Simulation summary

Compound & Case & Theory & Result \\
\hline
gas-phase reaction ScCl2(NHtBu) → ScCl2 + NHtBu & - & PBE0-D3(BJ) & d(Sc-N) to the leaving ligand in the reactant 1.938 angstrom; total bond order to the leaving ligand (Wiberg-Mayer analysis) 1.10; inverse compliance constant of the breaking bond 301 N/m; Bader charge of the leaving ligand in the reactant -0.55 e; vertical electronic dissociation energy (unrelaxed fragments) 404 kJ/mol \\
the gas-phase reaction Sc(iPr-fmd)3 → Sc(iPr-fmd)2 + iPr-fmd & iPr-fmd: N,N'-diisopropylformamidinato & PBE0-D3(BJ) & d(Sc-N) to the leaving ligand in the reactant 2.201 angstrom; total bond order to the leaving ligand (Wiberg-Mayer analysis) 0.84; Bader charge of the leaving ligand in the reactant -0.70 e; vertical electronic dissociation energy (unrelaxed fragments) 519 kJ/mol \\